{"formula": "Nb2Pt2Se5Te3", "sg": "P3m1", "xc": "HSE06+D3(BJ)", "remark": "doubtful: it includes the strain energy of another functional's geometry", "formation energy [eV/atom]": -0.54}
{"formula": "CoAuAgIn intermetallic", "sg": "I4̄m2", "case": "pressurized to 6 GPa", "xc": "LDA", "theoretical band gap [eV]": 0.00}
{"formula": "MgCd₈ intermetallic", "sg": "I4/mmm", "xc": "PET-OMAD-S (machine-learned potential)", "volume [Å³/atom]": 20.7}
{"formula": "B6As", "sg": "R-3m", "case": "+1.5% shear strain between [0001] and [11-20]", "xc": "LDA", "electron effective mass [m_e]": 0.34}